{"formula": "m-HfO₂", "case": "Nᵢ-Ta_Hf pair, charge -3, spin 1/2, about C1 symmetry, nucleus: Hf with 7 O at 2.04 to 2.24 Å, 3.48 Å from the atom with the most spin", "xc": "r²SCAN on HSE06 geometries", "Voronoi spin population of the atom [electrons]": 0.008}
{"formula": "initially bare monoclinic ZrO2(-111), then modified (O replaced by 2 F: 0.8 per nm²)", "case": "recoil ejection of ZrF from the surface, kick along the outward normal to the group ZrF as a whole with ligands that it shared with its neighbours, which has 5 Zr-O, 1 Zr-F and 1 F-Zr bonds to the surface and whose Zr lies 1.15 Å below the highest atom, 1.33 nm² cell at 0 K", "xc": "r²SCAN+rVV10 on r²SCAN geometries", "remark": "not checked against measurements", "ΔE for removal of neutral ZrF to infinity (all atoms frozen) [eV]": 21.27}
{"formula": "alpha-quartz SiO₂", "sg": "#154", "case": "Tc_Si, charge -1, spin 2, about C2 symmetry, nucleus: O with 2 Si at 1.61 to 1.63 Å, 4.24 Å from the atom with the most spin, mean of 2 alike", "xc": "r²SCAN on HSE06 geometries", "remark": "in a test radical the isotropic part was over 25% off the all-electron value", "isotropic hyperfine parameter a for ¹⁷O [MHz]": -0.85, "¹⁷O dipolar hyperfine coupling T (A∥ = a_iso + 2T) [MHz]": -0.36}
{"formula": "beta-Si₃N₄ (0001) (clean surface)", "case": "surface Si atom (bonded to 3 N, and to C of the adsorbate; 0.2 Å below the adsorbate-free surface's top heavy atom) beside intact adsorbed C2H4, coverage = 0.67/nm2", "xc": "r²SCAN+rVV10", "remark": "the surface is metastable, as it has a lower form", "shortest Si–N bond [Å]": 1.64, "longest Si–N bond [Å]": 1.85, "surface–adsorbate Si–C bond length [Å]": 1.89}
{"formula": "amorphous ternary oxide containing indium and zinc in a mole ratio of 1 to 5", "case": "Zn atom (bonded to 4 O at 1.88 to 2.11 Å), pristine, quenched model 3", "xc": "r²SCAN with semicore states", "remark": "such values missed their lab check; a learned potential made the glass", "⁶⁷Zn quadrupolar coupling constant C_Q [MHz]": -25.6}
{"formula": "polar orthorhombic (Pca21) HfO2 with Gd on 6.25% of the cation sites and compensating vacancies on 1.56% of the O sites", "case": "(001) film at 0% biaxial strain, one quasi-random Hf30Gd2O63 cell, uniform polarization reversal with the polar and spacer layers swapping roles", "xc": "GGA-PBEsol", "remark": "the same calculation in r2SCAN+rVV10 missed its lab check; real films switch at far lower fields", "homogeneous-switching coercive field from the path's steepest slope, forward [MV/cm]": 16.8, "intrinsic coercive field from the maximum slope of the switching path, backward [MV/cm]": 17.7}
{"formula": "reaction Ru(chd)(CO)3* → Ru(CO)3* + chd* on Ru(0001) precovered with 7.5 CO per nm²", "case": "1.59 nm² cell, chd: 1,3-cyclohexadiene", "xc": "RPBE//rev-vdW-DF2", "remark": "the barrier may be too high, as the path starts above the reactants' lowest state; the path may rise further; only an estimate, as no saddle converged; the reactant is unbound in this method, so this means little", "transition-state energy relative to the adsorbed reactant [eV]": 3.02}
{"formula": "(0001)-oriented α-Al₂O₃ with a hydroxylated surface, 15.3 bridge-bonded OH per nm²", "case": "reaction O-H* + Cu(acac)2 → O-Cu(acac)* + Hacac (first ligand exchange), 1.37 nm² supercell", "xc": "r²SCAN+rVV10", "remark": "not checked against measurements", "energy of adsorption before reaction, with negative values for bound states [eV]": -1.87, "reaction energy ΔE, separated reactants → separated products [eV]": 0.40, "E(separated products, best site found) − E(separated reactants) [eV]": 0.01, "reaction energy excluding product desorption (separated reactants to adsorbed products) [eV]": -0.61, "desorption energy of the gas-phase product [eV]": 1.00}